LAK predicts that In2Ga2P3Sb [Amm2] (remark: doubtful: the gap is so narrow that the bands may be inverted) has an electron band mass of 0.11 m0.
PBEsol predicts that CaAg2GeO4 [#121] has an electron band mass of 0.22 m0.
GLLB-SC gives tantalum(V) nitride [#44] (under biaxial strain of +1.5% in the (001) plane) (remark: doubtful) an electron band mass of 2.35 m0.
PBE gives Be3Zn3S4Se2 [Cm] (-0.5% uniaxial strain along [001]) an electron band mass of 0.22 m0.
r2SCAN+rVV10 predicts that Hf3TiS8 [#164] (remark: doubtful) has an electron band mass of 1.15 m0.
WC gives Pb2SSe [#38] (remark: doubtful) an electron band mass of 0.15 m0.
GLLB-SC gives a sheet of VReS4 (-2% biaxial strain in its plane) (remark: doubtful) an electron band mass of 0.55 m0.
PBEsol gives Ba2ZrTiO6 [#225] an electron band mass of 0.59 m0.
PBE predicts that SiGeN2O [#9] (-1% strain applied along the [100] axis) has an electron band mass of 0.43 m0.
LDA predicts that TiF2Cl2 [Cmmm] (-1% biaxial strain in the (010) plane) (remark: doubtful) has an electron band mass of 1.27 m0.
PBEsol predicts that elpasolite Na2LiAlH6 (+1% strain applied along the [110] axis) (remark: doubtful) has an electron band mass of 0.53 m0.
PBEsol predicts that SnSi3O8 [#5] (under biaxial strain of -2.4% in the (001) plane) has an electron band mass of 0.71 m0.
PBE+D3(BJ) gives BiSbTe3 [#26] (under biaxial strain of -0.8% in the (001) plane) (remark: doubtful: the gap is so narrow that the bands may be inverted) an electron band mass of 0.21 m0.
rev-vdW-DF2 predicts that PbGeO2 [#8] (at a pressure of 4 GPa) has an electron band mass of 0.38 m0.
rev-vdW-DF2 predicts that bromine trifluoride [#36] has an electron band mass of 1.46 m0.
GLLB-SC predicts that phosphorus pentafluoride [#194] (under +6.75% shear between [1-100] and [0001]) has an electron band mass of 0.87 m0.